Computed values

AlN:B (16.7 cat%), layered hexagonal structure with the layers fixed flat, Al$_{40}$B$_8$N$_{48}$ SQS supercell, one configuration, coherent with wurtzite (0001) at +1% biaxial strain / DFT-r2SCAN (remark: not checked against measurements) / energy relative to the wurtzite film: 324.3 meV per formula unit
Al$_{0.75}$Sc$_{0.25}$N:Y (16.7 cat%), layered hexagonal structure with the layers fixed flat, Al$_{28}$Sc$_{12}$Y$_8$N$_{48}$ SQS supercell, one configuration, coherent with wurtzite (0001) at -2% biaxial strain / DFT-PBEsol (remark: not checked against measurements) / energy relative to the wurtzite film: 303.8 meV per formula unit
GaN:Sc (25 cat%), layered hexagonal structure with the layers fixed flat, Ga$_{36}$Sc$_{12}$N$_{48}$ SQS supercell, one configuration, coherent with wurtzite (0001) at +3% biaxial strain / DFT-PBEsol (remark: not checked against measurements) / energy relative to the wurtzite film: 219.6 meV per formula unit
layered-hexagonal GaN with zero layer buckling imposed, in-plane lattice fixed to that of wurtzite (0001) at -3% biaxial strain / DFT-PBEsol (remark: not checked against measurements) / energy relative to the wurtzite film: 677.0 meV per formula unit
Al$_{0.75}$Sc$_{0.25}$N:Ga (16.7 cat%), layered hexagonal structure with the layers fixed flat, Al$_{28}$Sc$_{12}$Ga$_8$N$_{48}$ SQS supercell, one configuration, coherent with wurtzite (0001) at +2% biaxial strain / HSE06 on r2SCAN+rVV10 geometries (remark: not checked against measurements) / energy relative to the wurtzite film: 208.5 meV per formula unit
layered hexagonal (held flat) GaN with Sc on 16.7% of the cation sites, clamped to the wurtzite phase's (0001) plane at +2% biaxial strain, one quasi-random Ga40Sc8N48 cell / r2SCAN+rVV10 (remark: not checked against measurements) / energy relative to the wurtzite film: 346.0 meV per formula unit
layered hexagonal (held flat) Al0.67Sc0.33N with La on 16.7% of the cation sites, clamped to the wurtzite phase's (0001) plane at +3% biaxial strain, one quasi-random Al24Sc16La8N48 cell / r2SCAN+rVV10 (remark: not checked against measurements) / energy relative to the wurtzite film: 143.1 meV per formula unit
layered hexagonal (held flat) GaN with Sc on 50% of the cation sites, clamped to the wurtzite phase's (0001) plane at +2% biaxial strain, one quasi-random Ga24Sc24N48 cell / DFT (LDA) (remark: not checked against measurements) / energy relative to the wurtzite film: 68.2 meV per formula unit
GaN:Sc (8.33 cat%), layered hexagonal structure with the layers fixed flat, Ga$_{44}$Sc$_4$N$_{48}$ SQS supercell, one configuration, coherent with wurtzite (0001) at -1% biaxial strain / DFT-r2SCAN (remark: not checked against measurements) / energy relative to the wurtzite film: 557.5 meV per formula unit
AlN:La (8.33 cat%), layered hexagonal structure with the layers fixed flat, Al$_{44}$La$_4$N$_{48}$ SQS supercell, one configuration, coherent with wurtzite (0001) at +2% biaxial strain / DFT (LDA) (remark: not checked against measurements) / energy relative to the wurtzite film: 290.2 meV per formula unit
layered hexagonal (held flat) Al0.75Sc0.25N with B on 8.33% of the cation sites, clamped to the wurtzite phase's (0001) plane at +2% biaxial strain, one quasi-random Al32Sc12B4N48 cell / HSE06 on r2SCAN+rVV10 geometries (remark: not checked against measurements) / energy relative to the wurtzite film: 145.1 meV per formula unit
Al$_{0.75}$Sc$_{0.25}$N:La (16.7 cat%), layered hexagonal structure with the layers fixed flat, Al$_{28}$Sc$_{12}$La$_8$N$_{48}$ SQS supercell, one configuration, coherent with wurtzite (0001) at +3% biaxial strain / DFT-PBEsol (remark: not checked against measurements) / energy relative to the wurtzite film: 146.2 meV per formula unit
AlN:Sc (41.7 cat%), layered hexagonal structure with the layers fixed flat, Al$_{28}$Sc$_{20}$N$_{48}$ SQS supercell, one configuration, coherent with wurtzite (0001) at +1% biaxial strain / r2SCAN+rVV10 (remark: not checked against measurements) / energy relative to the wurtzite film: 113.5 meV per formula unit
AlN:Lu (33.3 cat%), layered hexagonal structure with the layers fixed flat, Al$_{32}$Lu$_{16}$N$_{48}$ SQS supercell, one configuration, coherent with wurtzite (0001) at -1% biaxial strain / HSE06 on r2SCAN+rVV10 geometries (remark: not checked against measurements) / energy relative to the wurtzite film: 397.9 meV per formula unit
layered hexagonal (held flat) Al0.75Sc0.25N with Y on 8.33% of the cation sites, clamped to the wurtzite phase's (0001) plane at +2% biaxial strain, one quasi-random Al32Sc12Y4N48 cell / r2SCAN+rVV10 (remark: not checked against measurements) / energy relative to the wurtzite film: 159.4 meV per formula unit
GaN:La (8.33 cat%), layered hexagonal structure with the layers fixed flat, Ga$_{44}$La$_4$N$_{48}$ SQS supercell, one configuration, coherent with wurtzite (0001) at -1% biaxial strain / HSE06 on r2SCAN+rVV10 geometries (remark: not checked against measurements) / energy relative to the wurtzite film: 523.2 meV per formula unit
Al$_{0.75}$Sc$_{0.25}$N:Ga (8.33 cat%), layered hexagonal structure with the layers fixed flat, Al$_{32}$Sc$_{12}$Ga$_4$N$_{48}$ SQS supercell, one configuration, coherent with wurtzite (0001) at -1% biaxial strain / DFT-PBEsol (remark: not checked against measurements) / energy relative to the wurtzite film: 339.5 meV per formula unit
Al$_{0.67}$Sc$_{0.33}$N:La (8.33 cat%), layered hexagonal structure with the layers fixed flat, Al$_{28}$Sc$_{16}$La$_4$N$_{48}$ SQS supercell, one configuration, coherent with wurtzite (0001) at -2% biaxial strain / r2SCAN+rVV10 (remark: not checked against measurements) / energy relative to the wurtzite film: 431.0 meV per formula unit
magnesium and tantalum co-doped AlN, hexagonal BN-like polymorph with planarity enforced, 16.7% and 8.33% of cation sites respectively, Al$_{36}$Mg$_8$Ta$_4$N$_{48}$ SQS supercell, one configuration, coherent with wurtzite (0001) at +3% biaxial strain / HSE06 on r2SCAN+rVV10 geometries (remark: not checked against measurements) / energy relative to the wurtzite film: 124.4 meV per formula unit
Al$_{0.67}$Sc$_{0.33}$N:Ga (16.7 cat%), layered hexagonal structure with the layers fixed flat, Al$_{24}$Sc$_{16}$Ga$_8$N$_{48}$ SQS supercell, one configuration, coherent with wurtzite (0001) at -3% biaxial strain / DFT-r2SCAN (remark: not checked against measurements) / energy relative to the wurtzite film: 497.5 meV per formula unit
layered hexagonal (held flat) AlN with Sc on 16.7% of the cation sites, clamped to the wurtzite phase's (0001) plane at +3% biaxial strain, one quasi-random Al40Sc8N48 cell / DFT-r2SCAN (remark: not checked against measurements) / energy relative to the wurtzite film: 143.9 meV per formula unit
Al$_{0.67}$Sc$_{0.33}$N:B (8.33 cat%), layered hexagonal structure with the layers fixed flat, Al$_{28}$Sc$_{16}$B$_4$N$_{48}$ SQS supercell, one configuration, coherent with wurtzite (0001) at -3% biaxial strain / HSE06 on r2SCAN+rVV10 geometries (remark: not checked against measurements) / energy relative to the wurtzite film: 309.2 meV per formula unit
GaN:In (33.3 cat%), layered hexagonal structure with the layers fixed flat, Ga$_{32}$In$_{16}$N$_{48}$ SQS supercell, one configuration, coherent with wurtzite (0001) at +2% biaxial strain / r2SCAN+rVV10 (remark: not checked against measurements) / energy relative to the wurtzite film: 424.5 meV per formula unit
layered hexagonal (held flat) AlN with In on 33.3% of the cation sites, clamped to the wurtzite phase's (0001) plane at +2% biaxial strain, one quasi-random Al32In16N48 cell / r2SCAN+rVV10 (remark: not checked against measurements) / energy relative to the wurtzite film: 394.0 meV per formula unit
GaN:Gd (16.7 cat%), layered hexagonal structure with the layers fixed flat, Ga$_{40}$Gd$_8$N$_{48}$ SQS supercell, one configuration, coherent with wurtzite (0001) at +3% biaxial strain / HSE06 on r2SCAN+rVV10 geometries (remark: not checked against measurements) / energy relative to the wurtzite film: 347.1 meV per formula unit
AlN:Sc (25 cat%), layered hexagonal structure with the layers fixed flat, Al$_{36}$Sc$_{12}$N$_{48}$ SQS supercell, one configuration, coherent with wurtzite (0001) at +3% biaxial strain / DFT-r2SCAN (remark: not checked against measurements) / energy relative to the wurtzite film: 111.4 meV per formula unit
layered hexagonal (held flat) AlN with In on 16.7% of the cation sites, clamped to the wurtzite phase's (0001) plane at +3% biaxial strain, one quasi-random Al40In8N48 cell / DFT (LDA) (remark: not checked against measurements) / energy relative to the wurtzite film: 279.3 meV per formula unit
calcium and silicon co-doped AlN, hexagonal BN-like polymorph with planarity enforced, 8.33% and 8.33% of cation sites respectively, Al$_{40}$Ca$_4$Si$_4$N$_{48}$ SQS supercell, one configuration, coherent with wurtzite (0001) at -2% biaxial strain / DFT (LDA) (remark: not checked against measurements) / energy relative to the wurtzite film: 598.0 meV per formula unit
ZnO:Mg (50 cat%), layered hexagonal structure with the layers fixed flat, Zn$_{24}$Mg$_{24}$O$_{48}$ SQS supercell, one configuration, coherent with wurtzite (0001) at 0% biaxial strain / DFT-PBEsol (remark: not checked against measurements) / energy relative to the wurtzite film: 170.8 meV per formula unit
layered hexagonal (held flat) AlN with Sc on 8.33% of the cation sites, clamped to the wurtzite phase's (0001) plane at -3% biaxial strain, one quasi-random Al44Sc4N48 cell / r2SCAN+rVV10 (remark: not checked against measurements) / energy relative to the wurtzite film: 645.1 meV per formula unit
layered-hexagonal AlN with zero layer buckling imposed, in-plane lattice fixed to that of wurtzite (0001) at -2% biaxial strain / DFT-PBEsol (remark: not checked against measurements) / energy relative to the wurtzite film: 567.5 meV per formula unit
layered hexagonal (held flat) AlN with Lu on 8.33% of the cation sites, clamped to the wurtzite phase's (0001) plane at -3% biaxial strain, one quasi-random Al44Lu4N48 cell / DFT-r2SCAN (remark: not checked against measurements) / energy relative to the wurtzite film: 659.1 meV per formula unit